When C4H3Cl2NS (space group P21/c, No. 14) is calculated with HSE06+D3(BJ) (remark: without LO-TO splitting), the highest optical phonon frequency at Γ is 3251 cm⁻¹.
We ran PET-OMat-S (machine-learned potential) on CaCo3SiGe3O12 (space group R-3) (remark: without LO-TO splitting) and found that its highest optical phonon frequency at Γ is 701 cm⁻¹.
When InAlSe2 (indium aluminum selenide) (space group C2/c, No. 15) is calculated with SevenNet-l3i5 (machine-learned potential) (remark: doubtful: it relaxed to a cell whose proportions differ from the given one's by over 8%; without LO-TO splitting), the highest optical phonon frequency at Γ is 385 cm⁻¹.
When C11H24Cl6In2Te2 (space group P-1) is calculated with rVV10 (remark: without LO-TO splitting), the highest optical phonon frequency at Γ is 3057 cm⁻¹.